Relaxed structures from a DFT study of interstitial O near the interface of Al2O3 on Ga-terminated GaAs(001)

They can include metastable forms and reference structures, such as a clean host or a free molecule. Learned potentials proposed many of the starting structures, and made any amorphous part.

A periodic cell (Al56As48Ga56H2O96, charge -1, net moment 1 μB), relaxed in r2SCAN:
258
Lattice="11.3358 0 0 0 11.3358 0 -0.0466 0.1965 31.2178" pbc="T T T"
Ga 8.035 2.966 0.107
Ga 8.68 8.74 0.159
Ga 2.595 8.825 0.247
Ga 5.811 5.645 0.337
Ga 0.176 11.309 0.305
Ga 2.89 3.114 0.863
As 9.806 4.334 1.415
As 1.261 7.168 1.487
As 7.028 7.424 1.503
As 9.919 10.13 1.715
As 1.359 1.525 1.833
As 4.07 10.085 1.772
As 6.977 1.595 1.875
As 4.421 4.514 1.993
Ga 8.449 5.828 2.87
Ga 11.221 3.063 3.007
Ga 11.314 8.597 3.031
Ga 5.627 8.718 3.047
Ga 8.458 0.121 3.143
Ga 2.724 5.902 3.051
Ga 2.792 0.193 3.234
Ga 5.709 3.031 3.362
As 9.847 7.202 4.432
As 9.849 1.628 4.495
As 1.347 4.421 4.477
As 4.176 7.301 4.484
As 1.346 10.033 4.531
As 7.024 10.065 4.548
As 4.212 1.587 4.642
As 7.154 4.517 4.569
Ga 11.266 0.17 5.893
Ga 11.27 5.827 5.894
Ga 5.613 5.868 5.902
Ga 8.459 8.612 5.904
Ga 5.635 0.152 5.998
Ga 2.746 3.02 5.959
Ga 8.488 3.028 5.964
Ga 2.79 8.676 5.952
As 4.207 4.436 7.337
As 1.358 7.24 7.34
As 9.873 10.061 7.318
As 1.343 1.558 7.358
As 7.058 1.599 7.37
As 9.898 4.416 7.38
As 7.025 7.24 7.365
As 4.202 10.068 7.39
Ga 8.473 0.145 8.747
Ga 2.771 0.143 8.785
Ga 5.609 3.001 8.77
Ga 11.276 2.969 8.785
Ga 2.792 5.838 8.753
Ga 8.44 5.804 8.775
Ga 5.618 8.652 8.795
Ga 11.288 8.664 8.765
As 1.383 4.394 10.145
As 9.868 1.532 10.209
As 4.205 1.558 10.18
As 7.03 4.388 10.218
As 4.187 7.245 10.21
As 9.855 7.238 10.172
As 1.369 10.054 10.229
As 7.063 10.075 10.17
Ga 11.304 5.812 11.54
Ga 5.645 0.134 11.586
Ga 8.415 2.909 11.63
Ga 2.759 2.964 11.565
Ga 5.614 5.834 11.617
Ga 8.447 8.651 11.605
Ga 11.293 0.139 11.654
Ga 2.782 8.637 11.682
As 9.914 4.351 12.921
As 1.39 1.575 13.049
As 4.158 4.381 12.952
As 1.333 7.162 13.048
As 7 7.291 13.039
As 4.268 10.079 13.039
As 7.003 1.493 13.102
As 9.886 10.012 13.054
Ga 8.498 5.791 14.238
Ga 2.889 0.194 14.436
Ga 5.494 2.975 14.403
Ga 11.289 3.014 14.447
Ga 2.782 5.73 14.444
Ga 11.311 8.614 14.503
Ga 8.439 11.343 14.503
Ga 5.557 8.641 14.589
As 7.006 4.467 15.567
As 9.883 1.514 15.806
As 9.846 7.058 15.828
As 1.592 9.988 15.777
As 4.011 7.222 15.879
As 4.128 1.668 15.992
As 1.379 4.329 15.968
As 7.098 9.967 16.089
Ga 8.223 2.912 16.889
Ga 0.228 0.196 16.982
Ga 5.617 5.836 17.024
Ga 5.814 0.403 17.222
Ga 0.169 5.973 17.338
Ga 8.211 8.016 17.356
Ga 2.387 2.722 17.63
Ga 2.643 8.585 17.696
O 6.999 1.784 17.87
O 0.91 7.676 17.909
H 5.017 4.778 18.004
O 6.665 7.158 17.951
O 1.295 1.231 18.201
O 11.175 10.391 18.421
O 8.701 3.704 18.456
O 4.304 8.367 18.638
O 4.78 11.231 18.677
Al 11.108 8.687 18.829
O 11.258 5.069 18.932
O 9.434 7.976 18.867
O 2.834 3.876 19.031
O 2.326 9.967 19.226
Al 7.537 2.412 19.498
Al 5.807 7.588 19.549
Al 1.118 11.275 19.572
Al 10.03 3.855 19.679
Al 4.039 9.721 19.796
Al 5.198 0.775 20.109
O 6.379 3.751 20.083
Al 4.368 4.031 20.146
Al 1.382 4.737 20.16
O 4.897 6.016 20.239
O 6.912 0.735 20.299
O 9.138 2.272 20.282
O 1.872 6.585 20.308
O 0.34 3.148 20.356
O 7.331 6.87 20.4
O 6.076 9.285 20.386
Al 8.875 7.643 20.586
O -0.015 8.577 20.603
O 4.343 2.211 20.716
Al 7.231 5.161 20.821
O 10.895 11.244 20.765
O 9.043 4.882 20.861
O 1.848 0.874 21.015
Al 3.452 6.665 21.081
O 8.727 9.324 21.105
O 3.861 8.409 21.16
Al 7.32 10.462 21.18
O 4.274 10.991 21.172
Al 9.74 1.096 21.341
O 3.053 4.636 21.328
Al 0.562 7.049 21.442
Al 10.388 9.774 21.6
Al 0.898 2.204 21.694
O 0.303 5.26 21.667
Al 3.382 1.147 21.834
O 9.889 7.096 22.047
O 8.564 0.198 22.196
Al 5.007 9.226 22.288
Al 9.985 5.215 22.405
O 6.764 5.169 22.536
O 10.762 1.805 22.613
O 6.459 10.289 22.813
O 2.142 2.738 22.858
O 3.522 6.53 22.954
O 6.036 7.827 23.03
Al 2.942 4.504 23.121
O 1.04 7.627 23.062
O 6.676 2.072 23.239
O 9.026 3.797 23.294
Al 5.383 6.138 23.346
O 10.752 9.648 23.323
O 3.983 0.791 23.454
Al 7.242 3.754 23.524
O 4.624 4.345 23.616
O 3.715 9.346 23.626
Al 7.657 0.288 23.732
Al 10.633 7.561 23.851
Al 2.618 7.861 23.898
Al 9.836 2.402 24.003
O 10.609 5.769 24.035
Al 7.143 8.793 24.1
Al 5.347 1.553 24.248
O 1.501 0.627 24.274
O 8.25 10.133 24.536
Al 0.391 10.612 24.467
Al 3.07 10.843 24.468
Al 1.539 2.576 24.637
O 1.999 4.433 24.664
O 8.773 7.764 24.665
O 8.753 1.328 24.811
O 11.141 3.023 24.971
O 1.755 9.601 25.026
O 5.296 6.246 25.09
O 6.411 0.419 25.17
O 6.848 4.178 25.166
Al 5.051 4.388 25.399
Al 10.86 4.749 25.412
O 4.707 2.572 25.489
Al 9.476 9.342 25.499
O 2.305 7.113 25.581
O 10.997 8.107 25.594
O 6.105 8.907 25.622
O 10.621 10.72 25.813
O 3.974 11.335 25.942
O 9.36 5.083 26.33
Al 2.227 5.415 26.336
Al 1.303 8.406 26.284
Al 7.769 1.07 26.389
O 2.023 2.239 26.368
Al 5.863 7.282 26.356
Al 5.629 10.468 26.383
Al 8.959 7.05 26.503
Al 3.709 1.686 26.579
O 3.804 4.706 26.596
Al 7.583 4.523 26.799
O 0.523 5.131 26.8
O 7.345 6.488 26.808
O 7.853 2.683 27.023
O 8.873 8.875 27.085
Al 10.534 11.038 27.537
O 4.648 7.192 27.621
O 6.675 11.414 27.574
O 9.053 0.589 27.725
Al 0.808 2.272 27.726
O 6.002 4.559 27.746
O 2.064 8.984 27.793
O 4.789 9.788 27.866
O 0.686 0.524 28.017
O 10.61 3.081 27.961
O 9.889 6.864 28.027
Al 10.263 5.09 28.105
O 4.301 1.617 28.212
Al 4.401 5.474 28.173
Al 8.962 2.563 28.413
O 2.592 5.634 28.414
Al 3.717 8.468 28.403
O 10.993 9.658 28.514
O 8.5 4.375 28.686
Al 9.627 8.506 28.766
Al 4.768 11.252 28.803
Al 1.388 10.316 28.937
O 1.829 2.899 29.031
Al 7.722 11.417 29.175
O 2.968 11.262 29.312
Al 6.684 4.531 29.408
Al 3.031 1.702 29.471
Al 1.642 4.702 29.535
O 11.286 5.26 29.606
O 8.407 9.788 29.683
O 5.178 5.551 29.827
O 8.502 1.673 29.9
O 6.014 11.447 30.045
O 3.529 8.427 30.096
O 6.354 2.967 30.181
H 10.9 0.981 30.339
O 9.803 7.748 30.5
O 1.165 10.114 30.733
O 3.803 2.04 30.983
O 7.397 5.035 31.032
Ga 5.612 1.589 31.115
Ga 10.799 6.247 31.147
O 2.054 4.63 31.178

A periodic cell (Al56As48Ga56H2O96, charge +2), relaxed in r2SCAN:
258
Lattice="11.3358 0 0 0 11.3358 0 -0.0466 0.1965 31.2178" pbc="T T T"
Ga 5.864 5.754 0.115
Ga 8.633 8.712 0.122
Ga 8.079 2.802 0.215
Ga 2.59 8.839 0.188
Ga 0.064 11.197 0.242
O 2.489 4.182 0.37
Ga 5.358 0.325 0.49
Ga 2.955 2.453 1.124
As 9.757 4.311 1.348
As 3.767 5.104 1.313
As 1.129 7.296 1.467
As 7.053 7.319 1.519
As 4.067 10.031 1.715
As 9.815 10.083 1.713
As 6.961 1.453 1.84
As 1.162 1.27 1.949
O 4.263 3.503 2.034
Ga 8.411 5.739 2.911
Ga 11.114 3.01 3.017
Ga 5.567 8.625 3.043
Ga 11.149 8.593 3.088
Ga 8.412 0.064 3.201
Ga 2.427 6.065 3.155
Ga 5.585 2.803 3.3
Ga 2.71 11.291 3.317
As 1.271 4.347 4.444
As 6.953 4.426 4.441
As 9.785 1.575 4.517
As 9.77 7.11 4.453
As 4.115 7.24 4.475
As 6.965 9.972 4.538
As 4.107 1.447 4.646
As 1.232 9.911 4.604
Ga 11.197 0.112 5.948
Ga 8.338 2.964 5.926
Ga 11.196 5.746 5.929
Ga 5.516 5.781 5.912
Ga 8.382 8.532 5.936
Ga 5.572 0.045 6.022
Ga 2.687 2.943 5.968
Ga 2.709 8.574 6.014
As 9.777 4.339 7.34
As 4.133 4.357 7.335
As 9.795 9.992 7.324
As 1.279 1.507 7.363
As 6.977 1.523 7.36
As 1.285 7.141 7.366
As 6.941 7.157 7.352
As 4.128 9.989 7.399
Ga 2.712 0.088 8.807
Ga 8.406 0.083 8.763
Ga 5.544 2.931 8.786
Ga 11.183 2.915 8.782
Ga 8.37 5.743 8.786
Ga 2.728 5.758 8.788
Ga 5.552 8.578 8.812
Ga 11.222 8.602 8.787
As 1.301 4.328 10.142
As 4.147 1.499 10.188
As 9.803 1.475 10.205
As 6.968 4.328 10.214
As 4.127 7.179 10.214
As 9.788 7.179 10.171
As 1.311 9.998 10.226
As 6.996 10.014 10.166
Ga 5.596 0.08 11.601
Ga 2.699 2.916 11.573
Ga 8.362 2.862 11.637
Ga 5.566 5.783 11.631
Ga 11.25 5.768 11.554
Ga 8.392 8.603 11.615
Ga 11.243 0.093 11.66
Ga 2.733 8.589 11.692
As 4.106 4.338 12.949
As 9.858 4.31 12.919
As 1.341 1.53 13.048
As 1.29 7.122 13.049
As 6.949 7.248 13.044
As 4.221 10.028 13.042
As 9.839 9.969 13.047
As 6.957 1.451 13.098
Ga 8.458 5.759 14.246
Ga 2.854 0.16 14.435
Ga 5.456 2.943 14.402
Ga 11.245 2.983 14.442
Ga 2.744 5.698 14.451
Ga 11.279 8.59 14.504
Ga 8.406 11.31 14.499
Ga 5.519 8.607 14.606
As 6.967 4.435 15.572
As 9.85 1.483 15.796
As 9.821 7.035 15.818
As 1.562 9.965 15.776
As 3.983 7.179 15.901
As 4.102 1.635 15.984
As 1.336 4.307 15.953
As 7.069 9.946 16.085
Ga 8.208 2.893 16.884
Ga 0.211 0.194 16.975
Ga 5.611 5.814 17.049
Ga 5.806 0.396 17.219
Ga 0.159 5.98 17.323
Ga 8.21 8.014 17.346
Ga 2.376 2.717 17.599
Ga 2.649 8.571 17.688
O 6.982 1.78 17.886
O 6.669 7.149 17.946
O 0.901 7.681 17.897
H 5.031 4.749 18.053
O 1.284 1.239 18.185
O 8.717 3.683 18.448
O 11.166 10.415 18.432
O 4.322 8.388 18.651
O 4.794 11.221 18.692
Al 11.109 8.708 18.811
O 11.266 5.086 18.926
O 9.435 8.012 18.859
O 2.836 3.878 18.991
O 2.32 9.98 19.216
Al 7.562 2.428 19.496
Al 5.842 7.62 19.539
Al 1.126 11.295 19.555
Al 10.044 3.872 19.671
Al 4.02 9.749 19.785
Al 5.236 0.781 20.102
O 6.409 3.777 20.077
Al 4.407 4.038 20.067
Al 1.405 4.751 20.113
O 4.951 6.067 20.228
O 6.948 0.746 20.316
O 9.148 2.312 20.32
O 1.902 6.603 20.269
O 0.356 3.169 20.35
O 7.371 6.912 20.393
O 6.094 9.302 20.448
Al 8.912 7.684 20.585
O -0.01 8.596 20.591
O 4.379 2.224 20.69
Al 7.262 5.2 20.787
O 10.926 11.283 20.781
O 9.077 4.916 20.859
O 1.882 0.887 21.007
Al 3.487 6.7 21.023
O 8.761 9.357 21.137
O 3.835 8.453 21.174
Al 7.363 10.5 21.198
O 4.31 11.009 21.19
O 3.102 4.652 21.256
Al 9.773 1.135 21.358
Al 0.604 7.077 21.405
Al 10.428 9.807 21.603
Al 0.931 2.219 21.669
O 0.354 5.292 21.665
Al 3.419 1.176 21.817
O 9.92 7.127 22.064
O 8.609 0.241 22.23
Al 5.048 9.286 22.231
Al 10.033 5.26 22.393
O 6.794 5.204 22.51
O 10.81 1.841 22.635
O 2.187 2.751 22.832
O 6.508 10.332 22.848
O 3.574 6.544 22.904
Al 2.995 4.486 23.011
O 1.082 7.689 23.019
O 6.07 7.876 23.019
O 6.719 2.099 23.238
O 9.069 3.856 23.315
Al 5.427 6.189 23.287
O 10.782 9.7 23.344
O 4.013 0.851 23.466
Al 7.278 3.784 23.463
O 4.65 4.359 23.588
O 3.762 9.409 23.616
Al 7.7 0.355 23.751
Al 10.68 7.614 23.827
Al 2.689 7.918 23.769
Al 9.892 2.466 24.012
O 10.683 5.817 24.047
Al 7.183 8.876 24.048
Al 5.373 1.63 24.248
O 1.533 0.71 24.329
Al 0.411 10.691 24.478
Al 3.115 10.895 24.47
Al 1.583 2.577 24.63
O 2.067 4.447 24.572
O 8.279 10.204 24.584
O 8.829 7.817 24.67
O 8.798 1.412 24.85
O 11.204 3.08 24.995
O 1.785 9.705 25.028
O 6.849 4.177 25.12
O 5.355 6.267 25.052
O 6.457 0.52 25.214
Al 5.036 4.447 25.354
Al 10.946 4.805 25.418
O 4.717 2.649 25.506
O 2.372 7.188 25.463
Al 9.515 9.383 25.501
O 11.051 8.146 25.597
O 6.165 8.963 25.594
O 10.641 10.783 25.842
Al 2.311 5.474 26.004
O 4.024 11.392 25.961
Al 1.375 8.462 26.22
Al 5.925 7.341 26.29
Al 5.695 10.523 26.338
Al 7.83 1.197 26.412
O 2.09 2.34 26.43
O 9.466 5.12 26.367
Al 9.067 7.079 26.5
Al 3.759 1.734 26.603
Al 7.658 4.581 26.627
O 3.82 4.869 26.651
O 0.709 5.222 26.786
O 7.416 6.495 26.77
O 8.019 2.826 27.055
O 8.925 8.875 27.103
O 4.655 7.247 27.519
O 6.703 0.193 27.618
Al 10.589 11.12 27.557
O 9.115 0.702 27.83
Al 0.947 2.329 27.828
O 6.164 4.525 27.797
O 2.138 9.011 27.753
O 4.904 9.824 27.839
O 10.058 6.897 28.03
O 0.757 0.583 28.051
O 10.765 3.179 28.06
Al 10.534 5.157 28.149
O 4.409 1.7 28.229
Al 4.658 5.561 28.182
Al 3.806 8.538 28.372
Al 9.084 2.687 28.461
O 11.052 9.72 28.508
Al 9.711 8.549 28.743
Al 4.937 11.324 28.717
O 8.79 4.519 28.887
Al 1.479 10.36 28.877
Al 7.098 4.935 29.247
O 3.313 5.355 29.232
Al 7.754 11.473 29.196
O 1.929 2.851 29.258
O 3.101 11.262 29.267
Al 3.215 1.674 29.537
O 5.967 6.271 29.559
O 0.301 5.311 29.704
O 8.468 9.856 29.694
Al 1.943 4.599 29.836
O 8.288 1.88 29.883
O 3.539 8.399 30.065
O 6.073 11.407 30.076
H 10.743 0.947 30.35
O 9.772 7.727 30.462
O 1.21 10.172 30.669
O 6.807 4.299 30.885
O 4.008 1.853 31.087
Ga 10.827 6.295 31.145

A periodic cell (Al56As48Ga56H2O96), relaxed in r2SCAN:
258
Lattice="11.3358 0 0 0 11.3358 0 -0.0466 0.1965 31.2178" pbc="T T T"
Ga 2.554 8.832 0.229
Ga 8.747 8.765 0.162
Ga 8.154 2.781 0.256
O 1.68 3.74 0.278
Ga 5.996 5.758 0.291
Ga 0.158 11.287 0.317
Ga 5.296 0.393 0.489
Ga 2.832 2.601 1.052
As 3.917 5.168 1.208
As 9.836 4.298 1.376
As 1.184 7.251 1.507
As 7.222 7.399 1.528
As 4.102 10.018 1.726
As 9.905 10.138 1.741
As 6.969 1.444 1.839
O 4.234 3.464 1.996
As 1.278 1.205 2.065
Ga 8.481 5.749 2.909
Ga 11.246 3.002 2.994
Ga 5.65 8.624 3.029
Ga 2.718 6.046 3.064
Ga 11.22 8.591 3.078
Ga 8.458 0.092 3.202
Ga 5.542 2.841 3.217
Ga 2.787 11.243 3.382
As 1.394 4.404 4.4
As 6.957 4.437 4.402
As 9.837 1.617 4.513
As 9.832 7.122 4.468
As 4.179 7.316 4.538
As 7.018 9.997 4.549
As 4.167 1.452 4.663
As 1.277 9.887 4.656
Ga 11.233 0.13 5.929
Ga 2.726 2.966 5.933
Ga 8.361 2.995 5.885
Ga 5.564 5.811 5.892
Ga 11.292 5.753 5.887
Ga 8.432 8.544 5.925
Ga 5.629 0.071 6.026
Ga 2.768 8.596 6.061
As 4.18 4.371 7.328
As 9.826 4.363 7.31
As 9.839 10.008 7.329
As 1.321 1.528 7.355
As 7.032 1.55 7.367
As 1.335 7.144 7.389
As 6.99 7.172 7.358
As 4.179 10.031 7.431
Ga 2.749 0.122 8.804
Ga 8.449 0.099 8.753
Ga 11.213 2.931 8.751
Ga 5.583 2.952 8.77
Ga 2.774 5.757 8.783
Ga 8.424 5.758 8.764
Ga 5.595 8.592 8.806
Ga 11.263 8.612 8.776
As 1.331 4.334 10.14
As 4.183 1.528 10.195
As 9.842 1.493 10.204
As 7.01 4.347 10.207
As 4.165 7.191 10.216
As 9.825 7.195 10.174
As 1.347 10.017 10.225
As 7.034 10.031 10.169
Ga 11.282 5.777 11.541
Ga 5.624 0.095 11.59
Ga 11.274 0.107 11.65
Ga 2.725 2.93 11.569
Ga 8.393 2.875 11.624
Ga 5.602 5.795 11.619
Ga 8.423 8.616 11.606
Ga 2.763 8.601 11.678
As 9.886 4.322 12.917
As 4.133 4.354 12.947
As 1.315 7.134 13.045
As 6.977 7.262 13.043
As 4.247 10.043 13.04
As 9.865 9.985 13.047
As 1.366 1.542 13.051
As 6.983 1.465 13.096
Ga 8.48 5.768 14.238
Ga 2.875 0.169 14.431
Ga 5.476 2.952 14.394
Ga 11.265 2.991 14.437
Ga 2.766 5.709 14.442
Ga 11.298 8.597 14.493
Ga 8.423 11.322 14.494
Ga 5.539 8.615 14.596
As 6.985 4.445 15.566
As 9.864 1.495 15.798
As 9.831 7.047 15.817
As 1.577 9.973 15.772
As 3.998 7.19 15.894
As 4.115 1.648 15.984
As 1.353 4.317 15.952
As 7.082 9.957 16.085
Ga 8.215 2.9 16.882
Ga 0.219 0.196 16.968
Ga 5.619 5.817 17.04
Ga 5.809 0.4 17.218
Ga 0.161 5.981 17.317
Ga 8.209 8.02 17.342
Ga 2.38 2.723 17.597
Ga 2.651 8.578 17.677
O 6.987 1.786 17.881
O 6.67 7.153 17.947
O 0.905 7.682 17.896
H 5.034 4.75 18.036
O 1.288 1.24 18.182
O 8.706 3.699 18.448
O 11.166 10.411 18.423
O 4.32 8.395 18.641
O 4.79 11.23 18.687
Al 11.108 8.704 18.807
O 11.256 5.089 18.921
O 9.432 8.006 18.857
O 2.83 3.885 18.994
O 2.319 9.981 19.213
Al 7.549 2.432 19.495
Al 5.828 7.618 19.537
Al 1.122 11.293 19.55
Al 10.034 3.874 19.669
Al 4.021 9.75 19.785
Al 5.217 0.786 20.105
O 6.396 3.779 20.079
Al 4.395 4.045 20.074
Al 1.391 4.752 20.116
O 4.93 6.06 20.214
O 6.93 0.753 20.314
O 9.14 2.304 20.301
O 0.347 3.168 20.338
O 1.891 6.6 20.273
O 7.353 6.907 20.398
O 6.084 9.304 20.434
Al 8.893 7.684 20.58
O -0.012 8.596 20.584
O 4.361 2.231 20.689
Al 7.246 5.196 20.805
O 10.908 11.282 20.771
O 9.059 4.907 20.86
O 1.867 0.886 20.995
Al 3.475 6.695 21.033
O 8.748 9.363 21.115
O 3.839 8.447 21.161
Al 7.343 10.499 21.2
O 4.29 11.014 21.183
O 3.093 4.654 21.265
Al 9.749 1.129 21.352
Al 0.586 7.073 21.405
Al 10.415 9.802 21.59
Al 0.91 2.212 21.66
O 0.328 5.288 21.652
Al 3.397 1.184 21.822
O 9.902 7.128 22.049
O 8.582 0.241 22.226
Al 5.033 9.275 22.243
Al 10.01 5.255 22.393
O 6.774 5.205 22.524
O 10.782 1.85 22.617
O 2.179 2.74 22.811
O 6.484 10.327 22.84
O 3.557 6.548 22.907
Al 2.99 4.485 23.024
O 1.066 7.68 23.014
O 6.051 7.867 23.025
O 6.692 2.107 23.256
O 9.037 3.852 23.317
Al 5.403 6.183 23.319
O 10.765 9.685 23.322
O 3.999 0.847 23.46
Al 7.246 3.792 23.505
O 4.641 4.368 23.609
O 3.74 9.4 23.605
Al 7.677 0.338 23.757
Al 10.663 7.612 23.827
Al 2.662 7.913 23.791
Al 9.86 2.456 24.005
O 10.659 5.815 24.028
Al 7.157 8.846 24.081
O 1.502 0.682 24.271
Al 5.354 1.614 24.268
Al 0.39 10.663 24.471
Al 3.092 10.888 24.461
Al 1.56 2.565 24.606
O 2.053 4.437 24.561
O 8.26 10.179 24.568
O 8.791 7.797 24.677
O 8.778 1.391 24.841
O 11.179 3.08 24.964
O 1.772 9.685 25.019
O 5.307 6.279 25.075
O 6.439 0.495 25.208
O 6.822 4.203 25.156
Al 5.01 4.449 25.398
Al 10.89 4.801 25.408
O 4.698 2.643 25.511
O 2.342 7.175 25.467
Al 9.491 9.368 25.508
O 11.034 8.16 25.572
O 6.13 8.942 25.614
O 10.614 10.77 25.821
O 4.006 11.382 25.941
Al 2.274 5.454 26.02
Al 1.35 8.454 26.232
O 9.408 5.127 26.331
Al 5.861 7.325 26.344
Al 7.812 1.159 26.422
O 2.057 2.292 26.359
Al 5.671 10.51 26.36
Al 8.989 7.071 26.509
Al 3.732 1.723 26.603
Al 7.617 4.566 26.703
O 3.78 4.857 26.667
O 0.653 5.228 26.746
O 7.354 6.492 26.809
O 7.96 2.791 27.044
O 8.889 8.884 27.1
Al 10.556 11.088 27.548
O 4.604 7.217 27.579
O 6.7 11.49 27.61
O 2.111 9.006 27.75
O 9.096 0.689 27.807
Al 0.895 2.294 27.758
O 6.095 4.513 27.838
O 4.868 9.812 27.843
O 0.72 0.551 28.003
O 10.715 3.164 27.997
O 9.991 6.901 28.003
Al 10.477 5.165 28.129
O 4.404 1.672 28.211
Al 4.567 5.531 28.291
Al 9.048 2.669 28.439
Al 3.765 8.532 28.398
O 11.036 9.693 28.49
Al 4.882 11.303 28.746
O 8.703 4.515 28.785
Al 9.688 8.541 28.756
Al 1.449 10.356 28.894
O 1.917 2.812 29.08
O 3.148 5.284 29.223
O 3.061 11.269 29.241
Al 7.726 11.465 29.215
Al 7.032 4.915 29.295
Al 3.178 1.693 29.51
O 0.198 5.341 29.622
O 5.875 6.196 29.669
O 8.477 9.866 29.704
O 8.294 1.866 29.878
Al 1.79 4.496 29.877
O 3.504 8.454 30.078
O 6.042 11.416 30.078
H 10.838 1.038 30.418
O 9.819 7.744 30.462
O 1.194 10.185 30.683
O 6.928 4.308 30.947
O 3.946 1.871 31.062
Ga 10.879 6.282 31.141
